Computed values

crystal  symmetry  method  result  experimental value
Hf-Ta-Al compound Hf₂Ta₄Al₇  #166  DFT (r2SCAN)  crystallographic density D_x 9.68 g/cc; energy above the convex hull of competing phases 16 meV atom⁻¹; atomization energy per atom 5.75 eV per atom; electronic density of states at the Fermi level N(E_F) 0.57 per eV per atom  -
Y7AlGeSi7O28  P1  PBE0  crystallographic density D_x 4.11 g/cc; energy above the convex hull of competing phases 47 meV atom⁻¹  -
K₂BiPaO₆ (potassium bismuth protactinium oxide)  #216  DFT (r2SCAN)  crystallographic density D_x 6.57 g/cc; energy above the convex hull of competing phases 17 meV atom⁻¹; atomization energy per atom 5.05 eV per atom  -
Sc₃ReC₄ (scandium rhenium carbide)  #71  DFT (r2SCAN)  crystallographic density D_x 6.59 g/cc; energy above the convex hull of competing phases 82 meV atom⁻¹; atomization energy per atom 6.79 eV per atom; electronic density of states at the Fermi level N(E_F) 0.16 per eV per atom  -
Pb₂Na₂TeSe₂  #166  DFT (r2SCAN)  crystallographic density D_x 6.00 g/cc; energy above the convex hull of competing phases 23 meV atom⁻¹; atomization energy per atom 3.02 eV per atom  -
Pb₂In₃Cu₃Pt₂Hf₅  #8  r²SCAN+rVV10  crystallographic density D_x 12.09 g/cc; energy above the convex hull of competing phases 53 meV atom⁻¹; atomization energy per atom 5.26 eV per atom  -
Cs-Pt-Cd compound Cs₂PtCd  #164  DFT (PBEsol)  crystallographic density D_x 6.00 g/cc; energy above the convex hull of competing phases 101 meV atom⁻¹; electronic density of states at the Fermi level N(E_F) 0.33 per eV per atom  -
alpha-copper nitrate  -  r²SCAN+U  crystallographic density D_x 2.65 g/cc; energy above the convex hull of competing phases -83 meV atom⁻¹  -
La₈CuTe₇ (lanthanum copper telluride)  #225  r²SCAN+rVV10  crystallographic density D_x 6.47 g/cc; energy above the convex hull of competing phases 17 meV atom⁻¹; atomization energy per atom 5.08 eV per atom; electronic density of states at the Fermi level N(E_F) 0.69 per eV per atom  -
KPt4Si4  I422  DFT (r2SCAN)  crystallographic density D_x 9.36 g/cc; energy above the convex hull of competing phases 200 meV atom⁻¹; atomization energy per atom 5.25 eV per atom; electronic density of states at the Fermi level N(E_F) 0.32 per eV per atom  KPt4Si4 (tetragonal, I4/mcm): density 9.34 g/cm³ (directly measured, not X-ray density)
V4Pd2C3  R-3m  DFT (r2SCAN)  crystallographic density D_x 7.68 g/cc; energy above the convex hull of competing phases 45 meV atom⁻¹; atomization energy per atom 6.01 eV per atom; electronic density of states at the Fermi level N(E_F) 0.65 per eV per atom  -
In₂AlAs₃ (indium aluminum arsenide)  #20  r²SCAN+rVV10  crystallographic density D_x 5.10 g/cc; energy above the convex hull of competing phases 4 meV atom⁻¹; atomization energy per atom 3.48 eV per atom  -
Na₂ReN₃ (sodium rhenium nitride)  #36  DFT (r2SCAN)  crystallographic density D_x 4.76 g/cc; energy above the convex hull of competing phases 26 meV atom⁻¹; atomization energy per atom 4.42 eV per atom  -
Na₂LiBiO₄ (sodium lithium bismuth oxide)  #13  r²SCAN+rVV10  crystallographic density D_x 5.63 g/cc; energy above the convex hull of competing phases 26 meV atom⁻¹; atomization energy per atom 3.83 eV per atom  -
W₂Mo₂C₃ (tungsten molybdenum carbide)  #31  DFT (r2SCAN)  crystallographic density D_x 12.49 g/cc; energy above the convex hull of competing phases 108 meV atom⁻¹; atomization energy per atom 7.20 eV per atom; electronic density of states at the Fermi level N(E_F) 0.44 per eV per atom  -
Ti₁₀RbO₂N₉  #166  DFT (r2SCAN)  crystallographic density D_x 5.39 g/cc; energy above the convex hull of competing phases 38 meV atom⁻¹; atomization energy per atom 6.41 eV per atom; electronic density of states at the Fermi level N(E_F) 0.38 per eV per atom  -